{"compound": "silicon substituted for scandium at the coincidence-site-lattice (CSL) interface of Al3Sc(111) and Ti(0001)", "system": "solute coverage 1 atom per 0.87 nm², 1:4 coincidence cell, 0° rotation, Ti strained -1.6% and -1.6%", "method": "RPBE", "remark": "not checked against measurements; an idealized interface, with no sites tried inside the Ti", "min E_seg vs. substitutional solute in bulk Al3Sc (E_seg < 0: segregation favored) [eV]": -1.71}
{"compound": "Rh/Cu(100), single adatom at a close-packed step", "method": "transition-state theory on RPBE with r2SCAN+rVV10's prefactor", "remark": "the same calculation in r2SCAN+rVV10 missed its lab check on barriers; the adatom is metastable, as it's lower once it enters or rearranges the surface", "ledge-diffusion hop rate per path along the step bottom at 25 °C [s⁻¹]": 190000, "ledge-diffusion hop rate per path along the step bottom at 100 °C [s⁻¹]": 5.4e+06, "ledge-diffusion hop rate per path along the step bottom at 250 °C [s⁻¹]": 2.5e+08, "ledge-diffusion hop rate per path along the step bottom at 400 °C [s⁻¹]": 2.1e+09}
{"compound": "elementary step AlH2Br* → AlHBr* + H* at the Al/Sc-terminated (111) surface of Al3Sc", "method": "optB88-vdW//rev-vdW-DF2", "remark": "this method puts whole depositions too far uphill", "reaction energy at infinite separation of the adsorbed species [eV]": -0.45}
{"compound": "clean Si(001)-2×1", "system": "band of the antisymmetric Ge-H stretch of GeH2 bonded to Ge and Si (one mode per cell) at the reacting site after the step Ge2H6(g) → Ge2H5* + H* (at neighbouring atoms of two dimers in one row (bare Si and bare Si)), 2.4 nm² cell", "method": "GGA-PBEsol", "remark": "the product may have lower forms", "harmonic vibrational frequency [1/cm]": 2087}
{"compound": "Hg3Y", "space_group": "P6_3/mmc", "system": "after r2SCAN structural relaxation", "method": "r2SCAN + Boltzmann transport with a constant mean free path", "remark": "this method missed its lab check; the mean Hall coefficient's sign depends on the scattering that is assumed; the bands' parts of the mean Hall coefficient nearly cancel, so unequal scattering could change even its sign", "weak-field ordinary Hall coefficient at 295 K with the magnetic field along the a axis [×10⁻¹⁰ m³/C]": -1.31, "low-field ordinary Hall coefficient RH at 295 K for B ∥ c [×10⁻¹⁰ m³/C]": 3.33, "directionally averaged low-field Hall coefficient R0 at T = 295 K [×10⁻¹⁰ m³/C]": 0.237}
{"compound": "an adlayer of CH3CH(CH2)CH3 on Al-terminated θ-CuAl2(001)", "system": "1.46 nm² cell", "method": "rev-vdW-DF2", "remark": "not checked against measurements; the surface itself rearranges; at best metastable in rev-vdW-DF2; may be far too high, as forms that rebuild the surface were set aside", "average formation energy per adsorbate at a coverage of 6.2 nm⁻², relative to gas-phase CH4 and H2 [eV]": 2.86}
{"compound": "wurtzite MgO with 4 Be for Mg in 16 formula units", "system": "lowest arrangement found, stress-free, space group Pmc21", "method": "r2SCAN+rVV10", "remark": "not checked against measurements; the wurtzite cell's phonons weren't tested", "lattice constant along the shortest axis [angstrom]": 3.235, "intermediate unit-cell dimension [angstrom]": 3.307, "maximum cell edge length, max(a, b, c) [angstrom]": 4.299, "volume per f.u. [Å3]": 19.76, "maximum displacement d_max from ideal sites [angstrom]": 0.39}
{"compound": "a-InZnO (In:Zn = 1:3)", "system": "O atom (of a hydroxyl; neighbours Zn at 1.99 Å (which has 4 O), Zn at 2.01 Å (4 O), Zn at 2.02 Å (4 O); H at 0.995 Å; 1.0 Å from the defect) at interstitial H (charge +1; as a hydroxyl; nearest metals Zn at 2.5 Å, Zn at 2.5 Å, Zn at 2.5 Å, Zn at 2.6 Å and Zn at 2.7 Å), convolved with a 1 eV broadening function, energies calibrated on the observed peak of ZnO", "method": "r2SCAN with half a core hole", "remark": "such values missed their lab check; a learned potential made the glass", "oxygen K-edge photoabsorption onset (defined by σ reaching 0.25 Mb) [eV]": 534.03, "centroid energy of the O K-edge absorption spectrum between 528 and 548 eV [eV]": 540.26, "O K-edge NEXAFS peak position (1st of 3) [eV]": 536.6, "position of the 2nd of 3 oxygen K-edge absorption peaks [eV]": 539.9, "hν at O K-edge XAS peak 3 of 3 [eV]": 541.9}
{"compound": "layered hexagonal (held flat) GaN with La on 8.33% of the cation sites", "system": "clamped to the wurtzite phase's (0001) plane at -2% biaxial strain, one quasi-random Ga44La4N48 cell", "method": "GGA-PBEsol", "remark": "not checked against measurements", "energy relative to the wz film [meV per formula unit]": 521.8}
{"compound": "gas-phase reaction SiH3N(C(CH3)(NCH(CH3)2))(CH(CH3)2) → SiH3N(C(CH3)(NCHCH3))(CH(CH3)2) + CH3", "method": "CCSD(T)//PBE0-D3(BJ)", "remark": "not checked against measurements", "molar reaction enthalpy at 298 K [kJ mol⁻¹]": 320.4}
{"compound": "free pair of neutral antimony and thallium atoms", "system": "spin-polarized (unrestricted), lowest state found", "method": "scalar-relativistic r2SCAN", "remark": "spin-contaminated, so the true ground state's may differ", "difference between the numbers of majority- and minority-spin electrons at 0.5 Å": 0.00}
{"compound": "N on O's site in amorphous InGaZnO4 of low density (4.75 g/cm³)", "system": "at an O site originally bonded to Ga at 1.80 Å, Zn at 1.91 Å, Zn at 2.10 Å", "method": "HSE06 (relaxed in HSE06)", "remark": "a learned potential made the glass; not checked against measurements, and a related check on crystals missed; one site in one model", "U_eff [eV]": 0.89}
{"compound": "free pair of neutral arsenic and cesium atoms", "system": "lowest-energy electronic solution found, vs. two non-interacting atoms", "method": "scalar-relativistic PBE0", "remark": "not checked against measurements", "pair potential V(r) at r = 0.7 Å [eV]": 881.5, "pair potential V(r) at r = 0.8 Å [eV]": 535.8, "pair potential V(r) at r = 0.9 Å [eV]": 334.2, "pair potential V(r) at r = 1 Å [eV]": 217.1, "pair potential V(r) at r = 1.1 Å [eV]": 145.8, "pair potential V(r) at r = 1.2 Å [eV]": 99.54}
{"compound": "adsorbate-free W(110)", "system": "F atom (in F4Mo; bonded to Mo) of reacted MoF6 (split into F4Mo (on W) and 2 × F (on W)), adsorbate coverage of 0.88 per nm²", "method": "RPBE ΔSCF on r2SCAN+rVV10 geometries", "remark": "its lab check passed, but had no case like this; other products may be lower", "fluorine 1s electron binding energy below the Fermi level after calibration against a single experimental peak [eV]": 683.67}
{"compound": "reaction Mo((CH3)3CN)N* → Mo((CH3)3CN)* + N* on Mo/N-terminated β-Mo2N(001)", "method": "harmonic transition-state theory on RPBE//rev-vdW-DF2", "remark": "the program warned about an electronic state", "log10 of the forward rate constant in s⁻¹ at 200 °C": 0.8, "log10 of the forward rate constant in s⁻¹ at 300 °C": 3.0, "log10 of the forward rate constant in s⁻¹ at 400 °C": 4.5, "log10 of the site-normalized backward rate constant in s⁻¹ at unit coverages, 300 °C": 6.7}
{"compound": "antipolar orthorhombic (Pbca) Hf0.5Zr0.5O2 with Sc on 6.25% of the cation sites and compensating vacancies on 1.56% of the O sites", "system": "clamped to the polar phase's (111) plane at +3% biaxial strain, in its own lowest orientation, one quasi-random Hf15Zr15Sc2O63 cell", "method": "r2SCAN+rVV10", "average QTAIM atomic charge of Sc [e]": 2.12, "average QTAIM atomic charge of Hf [e]": 2.73, "average QTAIM atomic charge of Zr [e]": 2.69, "average QTAIM atomic charge of O [e]": -1.36}
{"compound": "gaseous Pt(OAc)⁻", "system": "singlet, rearranged, anion of: (acetato)platinum", "method": "PBE0-D3(BJ)//ωB97X-D3(BJ)", "S–T gap E_triplet − E_singlet (without ZPVE) [eV]": 0.40}
{"compound": "the reaction CH2CC* → CHCC* + H* on Ni(111)", "method": "rev-vdW-DF2", "remark": "not checked against measurements", "reaction energy at infinite separation of the adsorbed species [eV]": 0.17}
{"compound": "hydrogenated amorphous silicon carbide (SiC:H) with 42% H (modelled as Si40C44H60)", "system": "one H2O molecule, at one cell's lowest site, centred 2.12 Å from the nearest atom of the undisturbed glass, closest contact H to H 1.82 Å", "method": "r2SCAN+rVV10", "remark": "not checked against measurements; the glass is a bond-switching model", "dissolution energy (referenced to the free gas, negative if favorable) [eV]": -0.29, "zero-point energy (ZPE) contribution to the energy of solution [eV]": 0.08}
{"compound": "α-cristobalite SiO2(101) surface with 4.9 single silanol groups per nm²", "system": "Sn atom (in C9H27N3Sn; bonded to 3 N and C, and to O of the surface) of reacted Sn(iPr)(NMe2)3 (turned into C9H27N3Sn (with H2 from the slab, on O)), adsorbate coverage of 0.61 per nm²", "method": "r2SCAN on r2SCAN+rVV10 geometries", "remark": "other products may be lower", "ground-state Bader charge of Sn [e]": 2.02, "Q_Bader of Sn (final state, incl. core-hole charge) [e]": 2.19, "adsorbate's uptake of Bader electrons in response to core ionisation (overstates the charge transfer)": 0.14}
{"compound": "bare Ru(0001)", "system": "tetrakis(tert-butoxo)hafnium adsorbed on a full inhibitor layer of acetic acid (bound by AcOH → C2H3O2* + ½ H2; 7.6 per nm²), less one molecule per cell,, 1.57 nm² cell", "method": "r2SCAN+rVV10", "d_min(H_molecule–H_inhibitor) [angstrom]": 2.27, "height of the precursor Hf atom above the topmost heavy atom of the undisturbed layer [angstrom]": 4.5, "net molecular charge in the adsorbed state (Bader partitioning) [e]": 0.00}
{"compound": "gaseous RuH(CO)3⁻", "system": "singlet, anion of: tricarbonylhydridoruthenium", "method": "ωB97X-D3(BJ)", "d(Ru–H) [angstrom]": 1.696, "min. Ru-C distance (centre to ligand) [angstrom]": 1.870, "longest Ru(center)–C(ligand) distance [angstrom]": 1.885, "smallest carbon–ruthenium–carbon angle [°]": 95, "largest C–Ru–C bond angle [°]": 133, "smallest C–Ru–H valence angle [°]": 87}
{"compound": "polar orthorhombic (Pca21) Hf0.5Zr0.5O2", "system": "Hf16Zr16O64 SQS (one configuration), (111) film, in-plane strain -1% biaxial, single domain, long axis labelled 1, polarization axis labelled 3 with its sense taken from the fluorite parent", "method": "r2SCAN+rVV10", "remark": "not checked against measurements", "stiffness tensor element c11 [GPa]": 423, "stiffness tensor element c22 [GPa]": 413, "stiffness tensor element c33 [GPa]": 393, "stiffness tensor element c23 [GPa]": 136, "stiffness tensor element c13 [GPa]": 128, "stiffness tensor element c12 [GPa]": 170}
{"compound": "otherwise hydrogen-covered 4H-SiC(11-20)", "system": "reaction NH2* → NH* + H* (decomposition of an adsorbed fragment; the group's H moves to a surface C atom that is bonded to its site) at two bonded surface atoms (Si-NH2 and bare C), 1.07 nm² slab cell", "method": "transition-state theory on r2SCAN+rVV10", "remark": "this method missed its lab check on barriers", "base-10 logarithm of the barrier-crossing rate constant in s⁻¹ at 1100 °C": 5.1, "base-10 logarithm of the barrier-crossing rate constant in s⁻¹ at 1350 °C": 6.3, "base-10 logarithm of the barrier-crossing rate constant in s⁻¹ at 1600 °C": 7.1}
{"compound": "Cl occupying the oxygen site in amorphous 1:1:4 In-Ga-Zn oxide", "system": "avg. over sites", "method": "r²SCAN", "remark": "a learned potential made the glass; not checked against measurements; the sites that gave a value needn't be typical", "O-vacancy filling reaction energy vs. ½Cl2 (q_empty = 0, q_filled = +1, EF at CBM, favorable below zero) [eV]": -2.31, "O-vacancy filling reaction energy vs. ½Cl2 (q_empty = +2, q_filled = +1, EF at CBM, favorable below zero) [eV]": -2.26}
{"compound": "gas-phase DI channel e⁻ + HfO(OH)2 → 2e⁻ + Hf(OH)2⁺ + O", "method": "CCSD(T)//ωB97X-D3(BJ)", "remark": "not checked against measurements", "minimum energy thermochemically required for the reaction at 0 K [eV]": 13.53}
{"compound": "initially bare amorphous HfO2, after adsorbing 7.5 HBr per nm²", "system": "reaction HBr(g) → HBr(surface, split or whole), 1.20 nm² cell", "method": "HSE06//r2SCAN+rVV10", "remark": "not checked against measurements; a rebuilt layer, which a real surface needn't reach; one patch of a glass that a learned potential made", "coverage-averaged reaction energy, 0 → this coverage [eV]": -1.08, "incremental reaction energy, averaged from 5.0 per nm² up to this coverage [eV]": -0.58}
{"compound": "free pair of neutral zinc and tellurium atoms", "system": "energies in the center-of-mass system, collision at zero impact parameter, lowest state found", "method": "scalar-relativistic ωB97M-V", "remark": "not checked against measurements", "minimum approach distance at an energy of 1 eV [angstrom]": 1.951, "minimum approach distance at an energy of 3 eV [angstrom]": 1.824, "minimum approach distance at an energy of 10 eV [angstrom]": 1.612, "minimum approach distance at an energy of 30 eV [angstrom]": 1.375, "minimum approach distance at an energy of 100 eV [angstrom]": 1.108, "minimum approach distance at an energy of 300 eV [angstrom]": 0.882}
{"compound": "dissociative (e,2e) reaction of gas-phase CrH2 leading to neutral CrH and the H⁺ ion", "method": "PBE0-D3(BJ)//ωB97X-D3(BJ)", "remark": "not checked against measurements", "minimum energy thermochemically required for the reaction at 0 K [eV]": 15.59}
{"compound": "free pair of neutral titanium and niobium atoms", "system": "lowest-energy electronic solution found, vs. two non-interacting atoms", "method": "scalar-relativistic r2SCAN", "remark": "not checked against measurements", "pair potential V(r) at r = 0.25 Å [eV]": 9411.6, "pair potential V(r) at r = 0.3 Å [eV]": 6248.6, "pair potential V(r) at r = 0.35 Å [eV]": 4233.8, "pair potential V(r) at r = 0.4 Å [eV]": 2923.7, "pair potential V(r) at r = 0.45 Å [eV]": 2095.9, "pair potential V(r) at r = 0.5 Å [eV]": 1542.2}
{"compound": "electron-impact fragmentation of Ru(OH)2 gas into the positive ion Ru(OH)⁺ and the negative ion OH⁻", "method": "PBE0-D3(BJ)//ωB97X-D3(BJ)", "remark": "not checked against measurements", "minimum energy thermochemically required for the reaction at 0 K [eV]": 9.99}
{"compound": "hexagonal lanthana", "space_group": "P-3m1", "system": "Vac_O–Vac_O pair, charge -3, spin 3/2, on the O site with 4 La at a mean 2.39 Å and the O site with 4 La at a mean 2.39 Å, about C2h symmetry, nucleus: La with 7 O at 2.37 to 2.78 Å, 3.8 Å from the atom with the most spin, mean of 2 alike", "method": "HSE", "remark": "the ground state is unsure", "Voronoi spin population of the atom [electrons]": -0.066, "s contribution to the site's PAW-sphere spin magnetisation [electrons]": -0.002, "p-orbital spin population in the atom's PAW sphere [electrons]": -0.004, "d-projected spin magnetization within the atom's PAW sphere [electrons]": -0.014, "f-electron spin density integrated over the atomic PAW sphere [electrons]": -0.007}